[hybrid DFT (HSE06)] ordered Ta0.5Nb0.5 [P4/nmm, no. 129] (remark: doubtful: it includes the strain energy of another functional's geometry): ΔE relative to the Fd-3m configuration = -8.655 meV per atom